Task: estimate the r2SCAN+rVV10 result for the reaction Mo(C6H6)2 → Mo(C6H6)* + C6H6 on Cu2O(100) with a bridging OH density of 5.6 nm⁻², as a model of the native oxide on Cu (supercell area of 1.43 nm²) (remark: this method missed its lab check on barriers; a higher saddle may lie on the way; a lower path may exist; a structure isn't fully relaxed; an unconfirmed saddle; its electronic state is in doubt).
Answer: saddle-point energy relative to the isolated reactants 0.72 eV

Q: What does r2SCAN (VASP) give for B_Ga at the (111) CTB in GaAs (F-43m) (rotation twin, charge state 0, relative to the same site in the bulk) (remark: not checked against measurements)?
A: The relative energy of the site in a hexagonally stacked layer 1.2 Å from the fault centre towards the anion-terminated face is 0.047 eV, the E_seg (cubic stacking, 2.0 Å from the fault midplane toward the cation face) is -0.009 eV, the site energy at 4.5 Å from the fault center toward the anion face (cubic stacking) is 0.006 eV and the E_seg (cubic stacking, 5.3 Å from the fault midplane toward the cation face) is -0.002 eV.